Computed values

DFT (r2SCAN) gives BaOsAsO₆ in P312 (remark: not the ground state; doubtful: two programs disagree under PBEsol) a mean distance from the Os site to its 6 nearest neighbours of 1.964 Å.